- Cs$_2$SI$_2$Br$_4$ (space group I4/mmm, #139): PET-MAD-S 1.6 (machine-learned potential) lowest zone-center optical phonon frequency (negative if imaginary) 23.25 cm-1
- Fe3CoPdNi (space group P4mm): PET-OMat-S (machine-learned potential) lowest zone-center optical phonon frequency (negative if imaginary) 113.6 cm-1
- Lu4FeMg3 (space group P4/mmm): PET-OMat-S (machine-learned potential) lowest zone-center optical phonon frequency (negative if imaginary) 39.04 cm-1
- Ti$_4$PbSn (space group P$\bar{6}$m2, #187): SevenNet-0 (machine-learned potential) lowest zone-center optical phonon frequency (negative if imaginary) 14.99 cm-1